Calculated properties

MgLa2Y in P4mm, neutral Y-on-La antisite (next to 8 La and 4 Y), 32-atom cell / DFT-PBEsol / electronic DOS in a window of about ±0.4 eV centered on the Fermi energy: 1.255 states/eV per atom
hexagonal AlZnMg₆ in P-6m2, no. 187, Hg on the Al site, 1-in-6 replacement / DFT-r2SCAN / electronic DOS in a window of about ±0.4 eV centered on the Fermi energy: 0.332 states/eV per atom
monoclinic silicon carbide in Cm, no. 8, B on the C site (site 3 of 7), B doping level: 7.14% / PBEsol+D3(BJ) / electronic DOS in a window of about ±0.4 eV centered on the Fermi energy: 0.048 states/eV per atom
monoclinic ditungsten trinitride in Cm, no. 8, neutral N-site vacancy (site 2 of 4), calculated in a cell of 30 atoms / DFT-r2SCAN / electronic DOS in a window of about ±0.4 eV centered on the Fermi energy: 0.188 states/eV per atom
monoclinic Y₂₅Sb₅Se₁₈Cl₂ in C2, no. 5, short dopant–dopant distance / DFT-HSE06 / electronic DOS in a window of about ±0.4 eV centered on the Fermi energy: 0.428 states/eV per atom
hexagonal CuBaSi in P-6m2, no. 187, Pd on the Cu site, 1-in-12 replacement / DFT-PBEsol / electronic DOS in a window of about ±0.4 eV centered on the Fermi energy: 0.745 states/eV per atom
cubic CrV₆Ge in Pm-3, no. 200, neutral Cr-site vacancy, calculated in a cell of 32 atoms / DFT-HSE06 / electronic DOS in a window of about ±0.4 eV centered on the Fermi energy: 0.683 states/eV per atom
tetragonal Al₅Fe in I4/mcm, no. 140 / vdW-DF2 / electronic DOS in a window of about ±0.4 eV centered on the Fermi energy: 0.606 states/eV per atom